{"compound": "t-HfO₂ (112) slab in vacuum (P42/nmc, 8 cation layers)", "system": "top and bottom surfaces each with 3 O swapped for as many NH per 36 Å², Miller indices of the 3.6 × 3.6 × 5.2 Å cell", "method": "one-shot HSE06 on r2SCAN+rVV10 orbitals and geometries", "remark": "not checked against measurements; the bare film is only metastable", "energy change from the bare film (per O replaced by NH, taking up NH3 and giving off H2O, negative if favorable) [eV]": 0.725}
{"compound": "Ir(cod)(Cp)* + O* → Ir(cyclo-CCH₂CH₂CHCHCH₂CH₂CH)(Cp)* + OH* step on Ir(211)", "system": "cod: 1,5-cyclooctadiene", "method": "harmonic transition-state theory on rev-vdW-DF2", "remark": "this method missed its lab check on barriers; an adsorbate's ring lies on the surface, and has nearly left its metal; the barrier may be far too high, as the path may not begin at the reactant's lowest pose", "log10 of the forward rate constant in s⁻¹ (200 °C, per site at unit coverages)": -11.0, "log10 of the forward rate constant in s⁻¹ (300 °C, per site at unit coverages)": -6.8, "log10 of the forward rate constant in s⁻¹ (400 °C, per site at unit coverages)": -3.9}
{"compound": "hydroxylated α-Al2O3(1-102), with 4.1 terminal OH and 4.1 bridging OH per nm², after adsorbing 4.9 HCl per nm²", "system": "reaction HCl(g) → HCl(surface, split or whole), A = 1.22 nm² per surface cell", "method": "RPBE//r2SCAN+rVV10", "remark": "not checked against measurements; the starting surface has a lower form", "mean reaction energy (from zero up to this coverage) [eV]": -0.93, "mean reaction energy (from 3.3 per nm² up to this coverage) [eV]": -0.31}
{"compound": "amorphous In-Ga-Zn oxide (In:Ga:Zn = 3:2:1)", "system": "O atom (bonded to 1 In, 1 Ga and 1 Zn; 2.57 Å from the defect) at an O vacancy holding two H (charge +2; as one H on metal and a hydroxyl; the missing O was bonded to 2 In, 1 Ga and 1 Zn; nearest metals Zn at 1.8 Å, Ga at 1.9 Å, In at 2.8 Å, In at 2.8 Å and In at 3.2 Å)", "method": "HSE06 on r2SCAN geometries", "remark": "such values missed their lab check; a learned potential made the glass", "quadrupole coupling C_Q of ¹⁷O [MHz]": 3.34}
{"compound": "Cl-doped 2H-MoSe₂ (P63/mmc) with 1.56% of Se sites substituted (5.0×10²⁰ cm⁻³)", "system": "bulk van der Waals crystal, ordered neutral dopants, lattice fixed at undoped-host r2SCAN+rVV10 values, 3m site, without spin-orbit coupling", "method": "LAK on r2SCAN+rVV10 geometries", "remark": "the same calculation in HSE06 missed its lab check; another form is close in energy, and other methods may prefer it; the mass is rough, as the band is strongly mixed; the sampled k-points may miss some valleys", "optical effective mass of the electrons [m_e]": 0.747, "unscreened plasma energy [eV]": 0.965}
{"compound": "hexagonal La₂O₃(0001) hydroxylated to 10.0 OH groups/nm²", "system": "surface O atom (bonded to H and 2 La; 0.1 Å above the adsorbate-free surface's top heavy atom) beside reacted HCOOH (split into CHO2 (on La) and H (on O)), surface coverage 0.83 nm⁻²", "method": "HSE06 ΔSCF on r2SCAN+rVV10 geometries", "remark": "its lab check passed, but had no case like this; one of several forms of this termination; the surface is metastable, as it has a lower form; other products may be lower; a little less sure, as it converged slowly", "core-level O 1s binding energy (from the vacuum level of the adsorbate-free surface, calibrated to one measured line) [eV]": 534.01}
{"compound": "O vacancy with added NH near the interface of amorphous SiO₂ on β-Ga₂O₃(-201)", "system": "1.0 Å into β-Ga₂O₃ from interface 1", "method": "DFT (r2SCAN)", "remark": "one site in one model; the passivant doesn't stay bonded at the defect; not checked against measurements", "passivation reaction energy (negative if exothermic) exchanging atoms with N2 molecules and H2 molecules (Fermi level at mid-gap of β-Ga2O3) [eV]": -1.46, "passivation reaction energy (negative if exothermic) from NH3, releasing H2 (Fermi level at mid-gap of β-Ga2O3) [eV]": -0.47}
{"compound": "a 6-atom Zn cluster on bare Ge(100), with buckled dimers (p(2×2))", "system": "lowest form found, unreacted with the surface", "method": "DFT-PBEsol", "remark": "the same calculation in r2SCAN+rVV10 missed its lab check", "binding energy per atom against isolated adatoms (positive if bound) [eV]": 0.36, "energy to detach one atom as an isolated adatom [eV]": 0.51, "energy per atom relative to the bulk metal [eV]": 0.15, "binding energy per atom against free atoms (positive if bound) [eV]": 1.43, "energy to split into adsorbed clusters of 4 and 2 atoms [eV]": 0.92, "energy to split into adsorbed clusters of 3 and 3 atoms [eV]": 0.62}
{"compound": "Pbcn-phase HfO₂ with Sc and V substituting 3.12% and 3.12% of the cations, respectively", "system": "no applied stress, one SQS realization with cell contents Hf₃₀ScVO₆₄", "method": "DFT (LDA)", "remark": "not checked against measurements", "energy relative to the polar Pca21 phase [meV per formula unit]": 102.2}
{"compound": "amorphous 2:1:1 indium-gallium-zinc oxide", "system": "In atom (bonded to 6 O; 3.85 Å from the defect) at an O vacancy with one H 2.6 Å away (charge -1; as H on metal; the missing O was bonded to 2 In and 2 Zn; the metals nearest to the vacant site are Zn at 1.6 Å, In at 1.9 Å, In at 2.1 Å, Zn at 2.5 Å and Zn at 3.5 Å)", "method": "HSE06 on r2SCAN geometries", "remark": "such values missed their lab check, which had only other elements; a learned potential made the glass; metals trap two of the electrons, and in HSE06 such forms are almost never as stable as charge +1", "quadrupole coupling C_Q of ¹¹⁵In [MHz]": -94}
{"compound": "amorphous 3:1:1 indium-gallium-zinc oxide", "system": "O atom (bonded to 1 In and 2 Ga; 3.88 Å from the defect) at an O vacancy (charge +2; the missing O was bonded to 1 In and 2 Ga; nearest metals Ga at 2.1 Å, Ga at 2.2 Å, In at 2.8 Å, In at 3.4 Å and In at 3.5 Å)", "method": "DFT (r2SCAN)", "remark": "not checked against measurements; a learned potential made the glass; without the cell's charged background, about 0.2 eV higher per unit of positive charge; with the core hole its sign may differ", "initial-state O 1s binding-energy shift (relative to its element's mean in the defect-free film) [eV]": -0.20, "initial-state O 1s binding-energy shift (relative to the same atom without the defect) [eV]": 0.35}
{"compound": "Ru(0001) with 0.25 ML of O in hcp hollows, (2×2)", "system": "band of the C-H stretch of CH3 bonded to N (the highest in wavenumber of 3 such; 3 modes per cell) at the reacting site after the step Ti(NMe2)4 → Ti(NMe2)3* + NMe2*, A_cell = 1.0 nm²", "method": "r2SCAN+rVV10", "remark": "such values missed their lab check in r2SCAN+rVV10; the product may have lower forms", "harmonic wavenumber (intensity-weighted mean) [cm-1]": 2984, "anharmonic wavenumber (Morse estimate) [cm-1]": 2829, "harmonic wavenumber with D in place of H [cm-1]": 2184}
{"compound": "pristine (0001) facet of β-phase Si₃N₄", "system": "Si atom (bonded to H and 3 N, and to N of the surface) of intact adsorbed SiH(NMe2)3, surface coverage 0.67 nm⁻²", "method": "r2SCAN on r2SCAN+rVV10 geometries", "remark": "the surface is metastable, as it has a lower form; at best metastable, as a reacted form is lower", "Bader charge of Si (ground state) [e]": 2.90, "Bader charge of Si (with the core hole, counting its charge) [e]": 2.40, "adsorbate's gain of Bader electrons with the core hole (which overstates the charge transfer)": 0.30}
{"compound": "a single Zn adatom on monolayer MoSe2", "method": "transition-state theory on PBEsol with r2SCAN+rVV10's prefactor", "remark": "the same calculation in r2SCAN+rVV10 missed its lab check on barriers; only a scale, as the barrier is under 3 kT", "rate per path of hopping in the easiest direction (25 °C) [s⁻¹]": 1.4e+11, "rate per path of hopping in the easiest direction (100 °C) [s⁻¹]": 2e+11, "rate per path of hopping in the easiest direction (250 °C) [s⁻¹]": 3.1e+11, "rate per path of hopping in the easiest direction (400 °C) [s⁻¹]": 3.9e+11}
{"compound": "isolated Sb atom adsorbed on the basal plane of single-layer 1T-HfS₂", "method": "transition-state theory on r2SCAN+rVV10", "remark": "this method missed its lab check on barriers; may depend on the cell and k-mesh; the prefactor is assumed, and may be tenfold off", "rate per path of hopping in the easiest direction (25 °C) [s⁻¹]": 1.4e+09, "rate per path of hopping in the easiest direction (100 °C) [s⁻¹]": 9.7e+09, "rate per path of hopping in the easiest direction (250 °C) [s⁻¹]": 9.3e+10, "rate per path of hopping in the easiest direction (400 °C) [s⁻¹]": 3.4e+11}
{"compound": "hafnium(III) nitride", "space_group": "Fm-3m, No. 225", "system": "free-standing (111) nanofilm (thickness 1.17 nm), 9-atomic-layer slab with two Hf-terminated surfaces", "method": "PBEsol on rescaled r2SCAN geometries", "remark": "this method missed its lab check on elements' work functions", "work function [eV]": 4.55}
{"compound": "S_Si substitutional defect near the interface of HfO₂/SiO₂-capped Si₀.₇₅Ge₀.₂₅(001) strained to Si", "system": "distance into Si₀.₇₅Ge₀.₂₅ from interface 1: 2.5 Å (upper (001) face of Si₀.₇₅Ge₀.₂₅, SiO₂ overlayer)", "method": "TASK", "remark": "one site in one model; one charge is only metastable; includes a wider rearrangement of the stack; the same calculation in HSE06 missed its lab check", "transition level above valence band of Si0.75Ge0.25 (+2/+1) [eV]": -0.19}
{"compound": "amorphous In-Zn-O with In:Zn = 5:1", "system": "In atom (bonded to 6 O at 2.11 to 2.63 Å), quenched, defect-free, sample ID 5", "method": "HSE06 on r2SCAN geometries", "remark": "such values missed their lab check, which had only other elements; a learned potential made the glass", "quadrupole coupling C_Q of ¹¹⁵In [MHz]": 111}
{"compound": "interstitial O near the interface of amorphous HfO2 on amorphous In2O3", "system": "2.3 Å into the amorphous In2O3 from interface 2, bonded to 1 In + 1 O at charge +2, bonded to 3 In at charge -2", "method": "hybrid DFT (HSE06)", "remark": "one site in one model; not converged with the cell's size; this method missed its lab check", "effective correlation energy U (charge +1) [eV]": 0.35}
{"compound": "ordered Hf₀.₅Zr₀.₅O₂", "space_group": "Pc, No. 7", "system": "tantalum-hydrogen pair (Ta_Hf–Hᵢ), N↑ − N↓ equivalent to 1 μB at q = -1 and 0 μB at q = -2, higher-lying local minimum at q = -2", "method": "HISS", "remark": "this method missed its lab check", "transition level above valence band (-1/-2) [eV]": 6.01, "transition level below conduction band (-1/-2) [eV]": 0.49}
{"compound": "EtOH adsorbed on fluorinated bixbyite Y2O3(111), with 9.3 F per nm²", "system": "adsorbed without dissociation, 0.52/nm²", "method": "r2SCAN+rVV10", "remark": "not checked against measurements; one of several forms of this termination", "adsorption energy (negative if bound) [eV]": -1.05}
{"compound": "Li-Sn compound Li₂Sn₅", "space_group": "P4/mbm, No. 127", "system": "r2SCAN-relaxed structure", "method": "LAK", "mean Fermi velocity [×10⁵ m/s]": 12.4}
{"compound": "Y,H-codoped polar orthorhombic HfO₂ (Pca2₁) with Y on 6.25% of cation sites and H on 3.12% of anion sites", "system": "zero external stress, one special quasi-random Hf₃₀Y₂O₆₂H₂ cell, domain-wall-free switching with interchange of the spacer and polar layers", "method": "DFT-PBEsol", "remark": "the same calculation in r2SCAN+rVV10 missed its lab check; another path to the same state is lower; real films switch at far lower fields", "intrinsic coercive field from the path's steepest slope (forward) [MV/cm]": 17.4, "intrinsic coercive field from the path's steepest slope (backward) [MV/cm]": 14.0}
{"compound": "amorphous 2:3:1 indium-gallium-zinc oxide", "system": "Ga atom (bonded to 4 O; 3.99 Å from the defect) at interstitial H (charge +1; as a hydroxyl; nearest metals Ga at 2.6 Å, In at 2.7 Å, In at 2.7 Å, Zn at 3.2 Å and Ga at 3.2 Å)", "method": "DFT (r2SCAN)", "remark": "such values missed their lab check; a learned potential made the glass; includes a lasting rearrangement of the glass", "quadrupole coupling C_Q of ⁷¹Ga [MHz]": -11.7, "field-gradient asymmetry η": 0.22}
{"compound": "4H-carborundum", "space_group": "P6₃mc, No. 186", "system": "chromium on the carbon site (CrC), 4H structure, Cr relaxed from the quasi-cubic C site to an interstitial-like position next to the vacancy, defect charge +1, 3 unpaired spins", "method": "PBEsol (partly with r2SCAN force constants) + T-matrix", "remark": "not checked against measurements; the defect's scattering is probably a little low; a charged defect's resonance can depend on the cell's size; leaves out scattering by the defect's spin or reorientation; from a small supercell, whose images affect the defect strongly", "lowest resonant phonon-scattering frequency (sharp or broad, from the scattering phase shifts) [THz]": 3.7}
{"compound": "gaseous Si(CF3)3", "system": "name: tris(trifluoromethyl)silicon", "method": "G0W0@ωB97X-D3(BJ)//ωB97X-D3(BJ)", "remark": "not checked against measurements", "binding energy of occupied level 7 (counted from the highest, with levels of like energy grouped) [eV]": 16.5, "binding energy of occupied level 8 (counted from the highest, with levels of like energy grouped) [eV]": 17.4, "binding energy of occupied level 9 (counted from the highest, with levels of like energy grouped) [eV]": 20.0, "binding energy of occupied level 10 (counted from the highest, with levels of like energy grouped) [eV]": 20.7, "binding energy of occupied level 11 (counted from the highest, with levels of like energy grouped) [eV]": 21.6, "binding energy of occupied level 12 (counted from the highest, with levels of like energy grouped) [eV]": 24.0}
{"compound": "diffusion of Si along the coincidence interface between Cu(111) and N-terminated TiN(111)", "system": "4:3 heterointerface supercell, azimuthal angle 30°, misfit strain of -2.4% and -2.4% accommodated in TiN", "method": "DFT-PBEsol", "remark": "the same calculation in r2SCAN missed its lab check; an idealized interface", "activation energy including any defect formation (along [-101]) [eV]": 1.16, "activation energy including any defect formation (along [1-21]) [eV]": 1.16, "activation energy in the easiest direction minus the bulk's [eV]": -0.71, "activation energy in the easiest direction minus the bulk's, plus the segregation energy [eV]": -1.07}
{"compound": "gaseous CoCl2(tmeda)", "system": "name: dichloro(tetramethylethylenediamine)cobalt", "method": "binary-encounter-Bethe (BEB) theory on G0W0 levels//ωB97X-D3(BJ)", "remark": "not checked against measurements", "total electron-impact ionization cross section at 10 eV [Å²]": 0.206, "total electron-impact ionization cross section at 12 eV [Å²]": 1.58, "total electron-impact ionization cross section at 15 eV [Å²]": 4.56, "total electron-impact ionization cross section at 20 eV [Å²]": 11.0, "total electron-impact ionization cross section at 30 eV [Å²]": 20.9, "total electron-impact ionization cross section at 50 eV [Å²]": 29.5}
{"compound": "HCl/α-MoO₃(010) adsorption system (3.1 molecules nm⁻², initially clean surface)", "system": "A = 1.29 nm² per surface cell", "method": "r2SCAN+rVV10", "remark": "a rebuilt layer, which a real surface needn't reach; from a provisional projection; the slab may be too thin", "mean ICOHP of the intact back bonds to O before the modification (surface Mo bonded to 1 Cl of the added atoms) [eV]": -6.54, "mean ICOHP of the intact back bonds to O after the modification (surface Mo bonded to 1 Cl of the added atoms) [eV]": -7.13}
{"compound": "HfF₄(100)", "system": "ligand transfer F* + BF2Cl → Cl* + BF3, which hands Cl to a top Hf atom (originally bonded to 6 F), A = 1.52 nm² per surface cell", "method": "transition-state theory on RPBE//r2SCAN+rVV10", "remark": "r2SCAN+rVV10 missed its lab check on barriers; the products lie above the transition state", "log10 of the rate of crossing the barrier in s⁻¹ (from the gas at 1 Torr, per free site, 150 °C)": -4.9, "log10 of the rate of crossing the barrier in s⁻¹ (from the gas at 1 Torr, per free site, 250 °C)": -3.9, "log10 of the rate of crossing the barrier in s⁻¹ (from the gas at 1 Torr, per free site, 350 °C)": -3.1}
{"compound": "Al–acac bond scission in Al(acac)I2* yielding AlI₂* + acac* on Al-terminated Ni₂Al₃(10-11)", "system": "acac: acetylacetonate", "method": "rev-vdW-DF2", "remark": "this method missed its lab check; DFT didn't follow the whole path", "activation barrier from the adsorbed reactant [eV]": 0.66, "energy of the transition state relative to the gas-phase reactant [eV]": -2.24}
{"compound": "isolated Y atom on substrate-free 1T-HfSe₂ single layer with a cross-layer Se vacancy pair on nearest-neighbour top and bottom sites", "method": "r2SCAN+rVV10", "remark": "not checked against measurements; may not be converged; the empty opening is metastable", "barrier to pass through the sheet from where it lands [eV]": 1.33, "barrier to pass through the sheet from its deepest site [eV]": 1.37}